Task: estimate the r2SCAN+rVV10 result for the reaction Ga(CH3)3(g) → Ga(CH3)2* + CH3* (dissociative adsorption; Ga(CH3)2 goes to the As atom and CH3 to the Ga atom) at two bonded surface atoms (bare Ga and bare As) on clean GaAs(110) surface (surface supercell of 1.35 nm²).
Answer: zero-point correction to the adsorption energy before reaction 0.04 eV

Q: What does HSE06 on r2SCAN geometries give for Ge_In at the perfect screw dislocation in indium phosphide (F-43m) (Burgers vector 1/2⟨110⟩, line along ⟨110⟩, core structure: glide set, reconstructed with a double period, one defect per 16.7 Å of line) (remark: the same calculation in r2SCAN missed its lab check in Si)?
A: The binding energy to the dislocation (positive if they attract, charge +1) is 0.31 eV.

Q: What does PBEsol on HSE06 geometries give for a Vac_Y-N_O pair in C-type yttrium oxide (charge -3, spin 1/2, on the Y site with 6 O at a mean 2.28 Å, about C1 symmetry, nucleus: Y with 1 N at 2.22 Å and 5 O at 2.27 to 2.36 Å, 2.22 Å from the atom with the most spin) (remark: the isotropic part lacks core polarization)?
A: The isotropic ⁸⁹Y hyperfine coupling a is 6.27 MHz and the axial ⁸⁹Y hyperfine coupling b (A∥ = a + 2b) is -1.25 MHz.

Task: estimate the optB88-vdW on rev-vdW-DF2 geometries result for an ordered monolayer of the carboxylic acid C13H23F3O2 (R-COOH → RCOO* + ½ H2, R = 12,12,12-trifluorododecyl) on pristine NiAl(110) (2.89 molecules/nm², 1 per cell) (remark: this kind of calculation missed its lab check; such changes were mostly too negative; noisy by about 0.05 eV).
Answer: change in work function on coating -1.06 eV

Task: estimate the binary-encounter-Bethe (BEB) theory on G0W0 levels//ωB97X-D3(BJ) result for gaseous BrO2 (name: bromine dioxide) (remark: not checked against measurements).
Answer: electron energy at the peak of the ionization cross section 87 eV

Task: estimate the rev-vdW-DF2 result for GaSe 4-layer slab, AbbA/BccB/CbbC/AccA stacking (stacking listed bottom to top, anions in uppercase) (remark: not checked against measurements).
Answer: lattice constant (fixed at the lone layer's) 3.783 Å, electrostatic potential step (vacuum above minus below) 0.0 mV and out-of-plane 2D polarization (positive upward) 0.000 pC/m

Q: What does HSE06 on HSE06+D3(BJ) geometries give for a W atom (bonded to 1 H at 2.03 Å and 5 Se at 2.49 to 2.53 Å; bonded to the added H; 3.1 Å into the monolayer WSe2 from the other interface) at a Se vacancy with added 2 H (charge +2; 1.3 Å into the monolayer WSe2 from the interface) in a stack of 1L WSe2 covered by amorphous HfO2 (remark: one small model of the interface)?
A: The intrinsic-atomic-orbital (IAO) charge of W (ground state) is 0.36 e.

Q: What does LC-ωPBE-D3(BJ)/SMD//B3LYP-D4 with no outer waters give for the one-electron, one-H⁺ reduction of [WO2F2(H2O)2] to [WOF2(OH)(H2O)2] in aqueous solution (remark: the same calculation in ωB97M-V/SMD missed its lab check; the method's mean absolute error on like measurements is 0.44 V)?
A: The standard reduction potential vs SHE is -0.35 V.

Task: estimate the PBE0-D3(BJ)//ωB97X-D3(BJ) result for the gas-phase protolysis W((CH3)3CN)2(N(CH3)2)2 + CH3OH → W((CH3)3CN)2(N(CH3)2)(CH3O) + HN(CH3)2 (remark: the same calculation in ωB97M-V missed its lab check on activation energies).
Answer: activation enthalpy at 298 K (from separated reactants, singlet path) 1.8 kJ/mol

Task: estimate the r²SCAN result for an H atom (neighbours Zn at 1.64 Å (which has 3 O), Zn at 1.70 Å (3 O); nearest O at 2.56 and 2.58 Å) at interstitial H (charge -1; as H on metal; nearest metals Zn at 1.6 Å, Zn at 1.7 Å, Zn at 2.4 Å, Zn at 2.4 Å and Zn at 3.0 Å) in amorphous GaZnO_x (Ga/Zn = 1/5) (remark: such values missed their lab check, which had only other elements; a learned potential made the glass; usually not the lowest form at this charge).
Answer: quadrupole coupling C_Q of ²H -0.048 MHz and field-gradient asymmetry η 0.80

Q: What does r²SCAN give for an In atom (bonded to 6 O; 3.42 Å from the defect) at interstitial H (charge +1; as a hydroxyl; nearest metals Ga at 2.4 Å, In at 2.5 Å, In at 2.8 Å, In at 2.9 Å and In at 3.0 Å) in amorphous In-Ga-Zn oxide (In:Ga:Zn = 3:2:1) (remark: such values missed their lab check, which had only other elements; a learned potential made the glass)?
A: The quadrupole coupling C_Q of ¹¹⁵In is 186 MHz and the field-gradient asymmetry η is 0.79.

Q: What does RPBE on r2SCAN geometries give for vacancy-mediated hafnium diffusion in molybdenum mononitride (Pnma) (replacing molybdenum, paired with a molybdenum vacancy, axes b < c < a, rich limits from the pure elements or spontaneous vacancy formation, competing compounds not considered) (remark: the same calculation in r2SCAN missed its lab check; the perfect host can distort, which makes this less sure; a structure wasn't relaxed in its final electronic state; diffusion in real samples may be far faster)?
A: The activation energy of diffusion with equilibrium vacancies (Mo-rich) is 2.98 eV and the activation energy of diffusion with equilibrium vacancies (N-rich) is 2.54 eV.

Task: estimate the ωB97M-V//r2SCAN+rVV10 result for the reaction Mn* + 2 Cl* + H2(g) → Mn vacancy + MnHCl(g) + HCl(g) at a top Mn atom (originally bonded to 5 Cl) on MnCl2(10-14) slab (cell area 1.58 nm²) (remark: r2SCAN+rVV10 missed its lab check on which materials etch).
Answer: overall reaction energy per atom removed 4.72 eV

Q: What does RPBE give for Sn diffusion along the coincidence interface of Ir(111) with Ti-terminated TiN(111) (matched at 16:13 surface cells, rotated by 13.9°, TiN strained by 0.8% and 0.8%) (remark: the same calculation in r2SCAN missed its lab check; an idealized interface; metastable, as the host can rebuild around the defect)?
A: The activation energy including any defect formation (along [-101]) is 3.26 eV, the activation energy including any defect formation (along [1-21]) is 3.26 eV, the activation energy in the easiest direction minus the bulk's is -0.36 eV and the activation energy in the easiest direction minus the bulk's, plus the segregation energy is -0.73 eV.

Task: estimate the rev-vdW-DF2 result for NiCl2 on the Si-terminated (111) surface of NiSi2 precovered with 8.7 Cl/nm² (A = 1.15 nm²) (remark: this method missed its lab check on clean surfaces; the surface itself rearranges; it may split as it lands).
Answer: change in adsorption energy from the clean surface (positive if weaker) 2.27 eV

Q: What does r2SCAN with semicore states give for a Ga atom (bonded to 5 O at 1.85 to 2.30 Å) in amorphous InGaO_x (In/Ga = 1/5) (quenched structure 6, no defects) (remark: such values missed their lab check; a learned potential made the glass; the sign means little, as η is near 1)?
A: The quadrupole coupling C_Q of ⁷¹Ga is -10.7 MHz.

Task: estimate the r2SCAN+rVV10 result for the band of the bend of CH bonded to two C and Ru (mixed with the C-C stretch of CH bonded to two C and Ru; the 2nd highest in wavenumber of 4 such; 2 modes per cell) at the reacting site after the step O-H* + Ru(EtCp)(dmpd) → O-Ru(EtCp)* + Hdmpd (dmpd = 2,4-dimethylpentadienyl) on hydroxylated monoclinic HfO2(-111) with terminal and bridging OH densities of 2.3 and 2.3 nm⁻² respectively (simulation cell of 1.3 nm²) (remark: not checked against measurements; the product may have lower forms).
Answer: infrared intensity (per cell, field normal to the surface) 0.3 km/mol

Task: estimate the r2SCAN+rVV10 result for the band of the bend of OH bonded to Ga (the higher in wavenumber of 2 such; one mode per cell) at the reacting site after the step O-H* + O-AlMe2* → (O)2AlMe* + CH4 (earlier: AlMe3 monomer binds at O-H and loses Me as CH4) on amorphous InGaZnO4 surface model (OH coverage = 6.9 nm⁻²) (simulation cell of 1.2 nm²) (remark: not checked against measurements; one small patch, and a learned potential made the glass; noisy force constants; the product may have lower forms).
Answer: infrared intensity (per cell, field normal to the surface) 26 km/mol

Q: What does HSE06 on r2SCAN+rVV10 geometries give for orthorhombic Pca2_1 HfO2:Mg (3.12% of cation sites) with compensating vacancies on 1.56% and additional uncompensated vacancies on 1.56% of the O sites (zero stress, one Hf31MgO62 special quasirandom structure (SQS)) (remark: not checked against measurements)?
A: The theoretical band gap (counting any defect levels) is 2.7 eV.

Task: estimate the r2SCAN+rVV10 result for RuCp2 adsorbed on bare θ-TaN(0001), ending in Ta (molecularly adsorbed at 1.12 per nm²) (remark: this method missed its lab check; the program warned about an electronic state; partly dissociated, with a bond stretched by over 18%; the surface is metastable, as it has a lower form).
Answer: adsorption energy (negative if bound) -5.76 eV

Q: What does optB86b-vdW on r2SCAN geometries give for the point defect Ca_Al in Mo3Al (Pm-3n) (Δμ_i ≤ 0 and vacancy E_f ≥ 0 as the only bounds on the rich limits, no limits from other compounds) (remark: not checked against measurements)?
A: The solution energy (Mo-rich, Ca from bulk Ca) is 3.47 eV and the solution energy (Al-rich, Ca from bulk Ca) is 4.38 eV.

Task: estimate the r²SCAN result for an In atom (bonded to 4 O; to 5 O without the defect; 2.58 Å from the defect) at an O vacancy (charge +2; the missing O was bonded to 4 In; nearest metals In at 2.2 Å, In at 2.6 Å, In at 2.7 Å, In at 3.1 Å and In at 3.6 Å) in a-In–Ga–Zn–O with cation ratio In:Ga:Zn = 3:1:1 (remark: not checked against measurements; a learned potential made the glass; without the cell's charged background, about 0.2 eV higher per unit of positive charge; with the core hole its sign may differ).
Answer: initial-state In 1s binding-energy shift (relative to its element's mean in the defect-free film) 0.53 eV and initial-state In 1s binding-energy shift (relative to the same atom without the defect) 0.20 eV

Q: What does harmonic transition-state theory on rev-vdW-DF2 give for the Hf(NH)Br3*-to-Hf(HBr)NBr2* step over the Hf/N-terminated HfN(100) facet (remark: this method missed its lab check on barriers)?
A: The log10 of the forward rate constant in s⁻¹ (200 °C) is -20.0, the log10 of the forward rate constant in s⁻¹ (300 °C) is -14.1, the log10 of the forward rate constant in s⁻¹ (400 °C) is -9.9 and the log10 of the backward rate constant in s⁻¹ (300 °C) is 11.6.

Q: What does HSE06 on r2SCAN geometries give for an O atom (bonded to 1 Ga and 2 Zn; 3.15 Å from the defect) at an O vacancy with one H 2.3 Å away (charge -1; as H on metal; the missing O was bonded to 2 Ga and 1 Zn; the metals nearest to the vacant site are Zn at 1.2 Å, Ga at 1.7 Å, Ga at 2.5 Å, Ga at 3.0 Å and Ga at 3.1 Å) in amorphous Ga-Zn oxide (Ga:Zn = 2:1) (remark: such values missed their lab check; a learned potential made the glass; metals trap two of the electrons)?
A: The quadrupole coupling C_Q of ¹⁷O is 5.42 MHz.

Task: estimate the HSE06 ΔSCF result for a Si atom (bonded to 4 O at 1.61 to 1.75 Å; 2.5 Å from the defect's centre; 4.6 Å into the amorphous SiO2 from the interface at the Si face (0001) of 4H-SiC) at an O vacancy (charge +1; spin moment 1 μB; 5.4 Å into the amorphous SiO2 from the interface at the C face (000-1) of 4H-SiC) in a stack of N-incorporated SiO2 on the polar surfaces of 4H-SiC (remark: atoms' shifts narrowly missed their lab check; one small model of the interface; the mean of any spin-split line; the carrier is trapped on other atoms nearby; the frozen core made Si's shifts 12% too large in test molecules; includes this model's interface dipole; not converged with the cell's size).
Answer: core-level Si 2p binding-energy shift (relative to the mean line inside the 4H-SiC without the defect) 4.42 eV

Task: estimate the r²SCAN result for vacancy-mediated zirconium diffusion in titanium disilicide (Cmcm) (on the Ti site, paired with a V_Ti, axes a < c < b, rich limits from the pure elements or spontaneous vacancy formation, competing phases ignored) (remark: this method missed its lab check; an upper bound; diffusion in real samples may be far faster).
Answer: activation energy of diffusion with equilibrium vacancies (Ti-rich) 8.17 eV and activation energy of diffusion with equilibrium vacancies (Si-rich) 6.76 eV

Q: What does r2SCAN with HSE06 band edges give for interstitial Au in rutile GeO2 (P42/mnm) (remark: a lower state may be missing; spin-orbit coupling matters here, and is left out; less sure for a partly filled d or f shell; the host's gap may be too narrow)?
A: The transition level above valence band (+2/+1) is 1.96 eV and the transition level below conduction band (+2/+1) is 1.80 eV.

Q: What does r²SCAN give for nitrogen on the silicon site near the SiO2/silicon(001) interface (depth 8.9 Å in Si (interface 1), site coordinated by 4 Si) (remark: one site in one model; the same calculation in HSE06 missed its lab check)?
A: The transition level above valence band of Si (+1/0) is 0.13 eV and the transition level above valence band of Si (0/-1) is 0.69 eV.

Task: estimate the r2SCAN+rVV10 result for a surface O atom (bonded to Zr, and to Zr of the adsorbate; accepting an H bond from O; 0.5 Å above the adsorbate-free surface's top heavy atom) beside the adsorbed product of the step O-H* + O-Zr(C5H5)(NMe2)2* → (O)2Zr(C5H5)(NMe2)* + HNMe2 (earlier: ZrCp(NMe2)3 binds at O-H and loses NMe2 as HNMe2) on hydroxylated monoclinic ZrO2(-111), with 4.5 bridging OH per nm² (coverage 0.75 per nm²) (remark: the product may have lower forms).
Answer: bond length O-Zr 2.04 Å, bond length O-Zr (to the adsorbate) 1.95 Å and hydrogen-bond length from H to its acceptor (accepted from O) 2.00 Å

Task: estimate the rev-vdW-DF2 result for the reaction Zr(N(CH3)2)2* + H* → Zr(N(CH3)2)* + HN(CH3)2* on Al-terminated D023-ZrAl3(110) (remark: the saddle is only one stage's, and another may be higher; DFT didn't follow the whole path).
Answer: Zr-N distance in the transition state (breaking bond) 3.10 Å, N-H distance in the transition state (forming bond) 1.03 Å, magnitude of the transition state's imaginary frequency (rigid slab) 124 cm-1, net Bader charge on the adsorbate in the transition state 0.64 e and zero-point correction to the forward barrier 0.16 eV

Q: What does r2SCAN+rVV10 give for MeSH adsorbed on Si(111), with one H on each top Si atom (molecularly adsorbed at 0.87 per nm²)?
A: The deformation energy of the surface is 0.01 eV, the deformation energy of the adsorbate is 0.00 eV, the interaction energy of the deformed adsorbate and surface is -0.21 eV, the nonlocal dispersion term of the adsorption energy is -0.14 eV, the zero-point energy change on adsorption is 0.01 eV and the highest harmonic wavenumber of the adsorbate is 3138 cm-1.

Q: What does ωB97X-D3(BJ) give for the gas-phase silylation Ti(N(CH3)2)2Cl2 + Si2H6 → Ti(N(CH3)2)2(SiH3)Cl + SiH3Cl?
A: The Ti-Cl distance (reacting bond in the first reactant) is 2.23 Å, the Ti-Cl Mayer bond order (reacting bond in the first reactant) is 1.03, the Hirshfeld charge on the Ti in the first reactant is 0.45 e, the Si-Si distance (reacting bond in the second reactant) is 2.33 Å, the Si-Si Mayer bond order (reacting bond in the second reactant) is 0.95 and the Hirshfeld charge on the Si at the reaction site in the second reactant is 0.2 e.